Calculated properties

| Crystal | Space group | Functional | Atomic volume [A^3/atom] |
|---|---|---|---|
| Na<sub>14</sub>Tl | P4<sub>2</sub>/mnm, No. 136 | DFT-r2SCAN | 35.6 |